First-principles data

orthorhombic Sc6ZnHg2Al3 [Cmmm, no. 65] by r2SCAN meta-GGA -> volumetric mass density 5.672 g/cm³, ⟨d_NN⟩ 2.932 Å, unit cell dimension a 4.737 Å, length of lattice vector b 14.21 Å, unit-cell parameter c 7.108 Å, mean separation ⟨d⟩ between zinc and its 8 closest neighbors 2.963 Å
tetragonal TaPt4 [I4/m, no. 87] by r2SCAN meta-GGA -> volumetric mass density 20.49 g/cm³, ⟨d_NN⟩ 2.772 Å, unit cell dimension a 6.300 Å, unit-cell parameter c 3.925 Å, average distance from the Ta site to its 12 nearest neighbors 2.795 Å
monoclinic Ba2Sb2S5 [P21/c, no. 14] by r2SCAN meta-GGA -> volumetric mass density 4.326 g/cm³, ⟨d_NN⟩ 2.617 Å, unit cell dimension a 8.560 Å, length of lattice vector b 9.060 Å, unit-cell parameter c 6.822 Å, angle β between the conventional lattice vectors a and c 100.1 degrees
FrInTe2 [P63/mmc] by HSE06 hybrid DFT -> volumetric mass density 6.399 g/cm³, ⟨d_NN⟩ 3.235 Å, unit cell dimension a 4.445 Å, unit-cell parameter c 17.99 Å, average distance from the In site to its 6 nearest neighbors 3.022 Å
rhombohedral Li3TaSSe3 [R3m, no. 160] by r2SCAN meta-GGA -> volumetric mass density 3.255 g/cm³, ⟨d_NN⟩ 2.401 Å, unit cell dimension a 8.671 Å, unit-cell parameter c 11.06 Å, average distance from the Li site to its 4 nearest neighbors 2.603 Å
tetragonal BaPt3P [P4mm, no. 99] by GGA-PBEsol -> volumetric mass density 13.28 g/cm³, ⟨d_NN⟩ 2.489 Å, unit cell dimension a 4.177 Å, unit-cell parameter c 5.400 Å, average distance from the Ba site to its 16 nearest neighbors 3.304 Å
tetragonal SrYIn4 [I-4m2, no. 119] by r2SCAN meta-GGA (remark: doubtful: two programs disagree under PBEsol) -> volumetric mass density 5.946 g/cm³
orthorhombic ordered CsLi2As0.5Sb0.5 [Pmm2, no. 25] by GGA-PBEsol -> volumetric mass density 3.579 g/cm³, ⟨d_NN⟩ 2.851 Å, unit cell dimension a 4.621 Å, length of lattice vector b 7.197 Å, unit-cell parameter c 6.838 Å, average distance from the Cs site to its 12 nearest neighbors 3.848 Å
BaSrY2Se6 [Cm] by r2SCAN meta-GGA -> volumetric mass density 4.443 g/cm³, ⟨d_NN⟩ 2.774 Å, unit cell dimension a 15.32 Å, length of lattice vector b 5.601 Å, unit-cell parameter c 7.955 Å, angle β between the conventional lattice vectors a and c 106.3 degrees
rhombohedral K2ScInCl6 [R-3, no. 148] by r2SCAN meta-GGA -> volumetric mass density 2.425 g/cm³, ⟨d_NN⟩ 2.689 Å, unit cell dimension a 7.774 Å, unit-cell parameter c 17.69 Å, mean separation ⟨d⟩ between potassium and its 9 closest neighbors 3.545 Å
monoclinic ordered Ba2Si0.5Ge0.5Te2Se2 [Pm, no. 6] by r2SCAN meta-GGA -> volumetric mass density 5.018 g/cm³, ⟨d_NN⟩ 2.653 Å, unit cell dimension a 7.074 Å, length of lattice vector b 7.689 Å, unit-cell parameter c 9.531 Å, angle β between the conventional lattice vectors a and c 109.5 degrees
triclinic LiVS3 [P1, no. 1] by HSE06 hybrid DFT -> volumetric mass density 2.227 g/cm³, ⟨d_NN⟩ 2.167 Å, mean S NN distance 2.122 Å
Re3Se4Te2 [P-3m1] by r2SCAN+rVV10 -> volumetric mass density 9.198 g/cm³, ⟨d_NN⟩ 2.565 Å, unit cell dimension a 3.566 Å, unit-cell parameter c 18.52 Å, average distance from the Re site to its 6 nearest neighbors 2.588 Å
Zn2Sn2Se3Te [Cm] by GGA-PBEsol -> volumetric mass density 5.808 g/cm³, ⟨d_NN⟩ 2.578 Å, unit cell dimension a 14.80 Å, length of lattice vector b 4.064 Å, unit-cell parameter c 7.147 Å, angle β between the conventional lattice vectors a and c 102.9 degrees
Hf2MnNi [Immm] by r2SCAN meta-GGA -> volumetric mass density 12.53 g/cm³, ⟨d_NN⟩ 2.725 Å, mean separation ⟨d⟩ between nickel and its 8 closest neighbors 2.726 Å
monoclinic Ca2AgInS4 [Cm, no. 8] by r2SCAN meta-GGA -> volumetric mass density 3.340 g/cm³, ⟨d_NN⟩ 2.607 Å, unit cell dimension a 13.93 Å, length of lattice vector b 4.619 Å, unit-cell parameter c 8.248 Å, angle β between the conventional lattice vectors a and c 126.1 degrees